First-principles data

Crystal & Symmetry & Theory & Remark & Debye temperature from elastic constants [K] \\
\hline
O8 Si3 Zr1 & P2/m & PBE & - & 911.2 \\
SnSi9 & Cm & PET-OMat-S (machine-learned potential) & - & 506.1 \\
Ag5NiSn2 & Pmm2 & LDA & - & 235.4 \\
BC2P & Pmm2 & SevenNet-l3i5 (machine-learned potential) & doubtful: it relaxed to a cell whose proportions differ from the given one's by over 8% & 1123 \\
Al1 Ga1 In2 O6 & R3 & PBE & - & 526.6 \\
B1 In2 Sb3 & Imm2 & PET-OMat-S (machine-learned potential) & - & 229.8 \\
Al3 As2 P1 & Cmc2$_1$ & GFN1-xTB (tight binding) & - & 366.7 \\
Cd4SeTe3 & P-4m2 & PBEsol & - & 165.7 \\